When Mn incorporated on the Al sublattice (MnAl) in alpha-Al2O3 (R-3c) (charge +1, spin 3/2, about C3 symmetry, nucleus: O with 1 Mn at 1.87 Å and 3 Al at 1.88 to 2.02 Å, 1.87 Å from the atom with the most spin, mean of 3 alike) is calculated with hybrid DFT (HSE06), the isotropic part of the ¹⁷O hyperfine tensor is 0.12 MHz, the ¹⁷O dipolar hyperfine coupling T (A∥ = a_iso + 2T) is 3.70 MHz, the CQ(¹⁷O) is -4.11 MHz, the η_EFG is 0.71, the integrated spin magnetization in the atom's Voronoi volume is 0.022 electrons and the p-projected spin magnetization within the atom's PAW sphere is 0.006 electrons.
When Zn incorporated on the Ga sublattice neighboring an O monovacancy (ZnGa–VO) in monoclinic Ga2O3 (charge 0, spin 1/2, on the O site with 3 Ga at a mean 1.91 Å and the Ga site with 6 O at a mean 2.00 Å, about C1 symmetry, nucleus: O with 3 Ga at 1.84 to 1.95 Å, 1.84 Å from the atom with the most spin) is calculated with r2SCAN on HSE06 geometries (remark: this charge is never the stable one; in a test radical the isotropic part was over 25% off the all-electron value), the isotropic part of the ¹⁷O hyperfine tensor is -48.2 MHz and the ¹⁷O dipolar hyperfine coupling T (A∥ = a_iso + 2T) is -9.77 MHz.
When C incorporated on the O sublattice neighboring Ti incorporated on the Zr sublattice (CO–TiZr) in monoclinic ZrO2 (P2_1/c) (charge -1, spin 1/2, on the O site with 4 Zr at a mean 2.21 Å, about C1 symmetry, nucleus: O with 3 Zr at 2.05 to 2.17 Å, 2.98 Å from the atom with the most spin) is calculated with r2SCAN on HSE06 geometries (remark: this charge is never the stable one; in a test radical the isotropic part was over 25% off the all-electron value), the isotropic part of the ¹⁷O hyperfine tensor is -7.96 MHz and the ¹⁷O dipolar hyperfine coupling T (A∥ = a_iso + 2T) is -3.59 MHz.
When F incorporated on the O sublattice neighboring La incorporated on the Hf sublattice (FO–LaHf) in ordered Hf0.5Zr0.5O2 (Pc) (polar orthorhombic phase, Hf and Zr in alternate (001) planes, charge -1, spin 1/2, on the O site with 1 Hf and 2 Zr at a mean 2.11 Å, about C1 symmetry, nucleus: O with 2 Zr at 2.14 to 2.15 Å and 2 Hf at 2.14 to 2.19 Å, 2.15 Å from the atom with the most spin) is calculated with DD-PBE0 on HSE06 geometries, the isotropic part of the ¹⁷O hyperfine tensor is -3.13 MHz, the ¹⁷O dipolar hyperfine coupling T (A∥ = a_iso + 2T) is -7.07 MHz, the CQ(¹⁷O) is -0.76 MHz and the integrated spin magnetization in the atom's Voronoi volume is 0.086 electrons.
When Al incorporated on the Hf sublattice neighboring N incorporated on the O sublattice (AlHf–NO) in o-HfO2 (Pca2_1) (charge +3, spin 1/2, on the O site with 3 Hf at a mean 2.10 Å, about C1 symmetry, nucleus: O with 1 Al at 1.89 Å and 3 Hf at 2.15 to 2.26 Å, 2.59 Å from the atom with the most spin) is calculated with DD-PBE0 on HSE06 geometries (remark: the electron may be partly the host's own), the isotropic part of the ¹⁷O hyperfine tensor is -0.53 MHz, the ¹⁷O dipolar hyperfine coupling T (A∥ = a_iso + 2T) is -2.10 MHz, the CQ(¹⁷O) is -1.98 MHz and the integrated spin magnetization in the atom's Voronoi volume is 0.011 electrons.
When Ge incorporated on the La sublattice neighboring Si incorporated on the La sublattice (GeLa–SiLa) in hexagonal La2O3 (charge +1, spin 1/2, about C1 symmetry, nucleus: O with 1 Si at 1.67 Å and 2 La at 2.42 to 2.43 Å, 2.77 Å from the atom with the most spin) is calculated with PBEsol on HSE06 geometries (remark: this charge is never the stable one), the isotropic part of the ¹⁷O hyperfine tensor is -33.7 MHz, the ¹⁷O dipolar hyperfine coupling T (A∥ = a_iso + 2T) is -6.43 MHz, the CQ(¹⁷O) is -1.99 MHz and the integrated spin magnetization in the atom's Voronoi volume is 0.054 electrons.
We ran PBEsol on HSE06 geometries on F incorporated on the O sublattice neighboring an O monovacancy (FO–VO) in zircon-type ZrSiO4 (charge -2, spin 1/2, about Cs symmetry, nucleus: O with 1 Si at 1.62 Å and 2 Zr at 2.13 to 2.26 Å, 3.88 Å from the atom with the most spin, mean of 2 alike) and found that its isotropic part of the ¹⁷O hyperfine tensor is -11.2 MHz, its ¹⁷O dipolar hyperfine coupling T (A∥ = a_iso + 2T) is -1.48 MHz and its integrated spin magnetization in the atom's Voronoi volume is 0.024 electrons.
When Na incorporated on the Mg sublattice neighboring a Mg monovacancy (NaMg–VMg) in MgO (Fm-3m) (charge +1, spin 2, about C2v symmetry, nucleus: O with 6 Mg at 2.07 to 2.14 Å, 5.01 Å from the atom with the most spin, mean of 4 alike) is calculated with PBEsol on HSE06 geometries, the isotropic part of the ¹⁷O hyperfine tensor is -0.27 MHz, the ¹⁷O dipolar hyperfine coupling T (A∥ = a_iso + 2T) is -1.42 MHz, the CQ(¹⁷O) is -0.57 MHz and the integrated spin magnetization in the atom's Voronoi volume is 0.040 electrons.
We ran DD-PBE0 on HSE06 geometries on B incorporated on the Si sublattice neighboring S incorporated on the O sublattice (BSi–SO) in quartz (SiO2) (P3_221) (charge 0, spin 1/2, about C1 symmetry, nucleus: O with 2 Si at 1.61 Å, 3.19 Å from the atom with the most spin) and found that its isotropic part of the ¹⁷O hyperfine tensor is -6.23 MHz, its ¹⁷O dipolar hyperfine coupling T (A∥ = a_iso + 2T) is -1.67 MHz, its CQ(¹⁷O) is -5.63 MHz and its integrated spin magnetization in the atom's Voronoi volume is 0.013 electrons.
When Hg incorporated on the Ti sublattice (HgTi) in rutile (TiO2) (charge -1, spin 1/2, about Ci symmetry, nucleus: O with 3 Ti at 1.93 to 1.99 Å, 4.59 Å from the atom with the most spin, mean of 4 alike) is calculated with DD-PBE0 on HSE06 geometries (remark: this charge is never the stable one), the isotropic part of the ¹⁷O hyperfine tensor is -1.76 MHz, the ¹⁷O dipolar hyperfine coupling T (A∥ = a_iso + 2T) is -2.38 MHz, the CQ(¹⁷O) is 1.49 MHz and the integrated spin magnetization in the atom's Voronoi volume is 0.014 electrons.
We ran r2SCAN on HSE06 geometries on Mn incorporated on the Hf sublattice (MnHf) in zircon-type HfSiO4 (charge -1, spin 2, about C2v symmetry, nucleus: O with 1 Si at 1.61 Å, 1 Hf at 2.07 Å and 1 Mn at 2.22 Å, 2.22 Å from the atom with the most spin, mean of 2 alike) (remark: in a test radical the isotropic part was over 25% off the all-electron value) and found that its isotropic part of the ¹⁷O hyperfine tensor is -9.94 MHz and its ¹⁷O dipolar hyperfine coupling T (A∥ = a_iso + 2T) is -2.05 MHz.
We ran PBEsol on HSE06 geometries on Sb on Y's site in cubic Y2O3 (Ia-3) (charge +1, spin 1/2, on the Y site with 6 O at a mean 2.28 Å, about C3 symmetry, nucleus: O with 1 Sb at 2.12 Å and 3 Y at 2.32 to 2.40 Å, 2.12 Å from the atom with the most spin, mean of 3 alike) (remark: this charge is never the stable one) and found that its isotropic part of the ¹⁷O hyperfine tensor is -45.5 MHz, its ¹⁷O dipolar hyperfine coupling T (A∥ = a_iso + 2T) is -11.3 MHz, its CQ(¹⁷O) is -4.27 MHz and its integrated spin magnetization in the atom's Voronoi volume is 0.081 electrons.